Calculated properties

amorphous Al₂O₃ surface with an OH density of 7.2 nm⁻², reaction C10H23OSi* + H2 → C10H24OSi + H* at a full inhibitor layer of (dimethylamino)dimethyl(octyl)silane (bound by SiMe2(nOct)(NMe2) + H* → SiC10H23* + C2H7N; 2.7 per nm²), slab cell with a surface area of 1.11 nm² / ωB97M-V//r²SCAN+rVV10 (remark: r2SCAN+rVV10 missed its lab check on layers' densities and losses; crowded by its periodic images; includes a surface proton's move; one patch of a glass that a learned potential made; the slab has a lower form) / ETS − EIS, with the adsorbed state as initial state (IS): 1.94 eV
bare Mo(110) surface, reaction Si(OH)(OtBu)3 → Si(OH)(OtBu)2* + OtBu* (Si(OH)(OtBu)3 = tris(tert-butoxy)(hydroxy)silane) at a full inhibitor layer of aniline (bound by aniline → C6H6N* + ½ H2; 2.6 per nm²), slab cell with a surface area of 1.54 nm² / r²SCAN+rVV10 (remark: not checked against measurements; from a constrained structure, not a true saddle) / saddle-point energy relative to the isolated reactants: 4.18 eV / ETS − EIS, with the adsorbed state as initial state (IS): 5.19 eV / ETS(inhibited) − ETS(uninhibited), each at its best site: 5.86 eV